Computed values

Calculations on Sn substituting for Ir at the Σ3 (111)[1-10] symmetric tilt grain boundary in IrAl with the CsCl structure (substitutional at the most compressed Ir site, one solute per 0.62 nm²) with DFT (r2SCAN) (remark: not checked against measurements) yield an E_seg relative to a substitutional site in bulk IrAl (negative if bound) of -1.69 eV.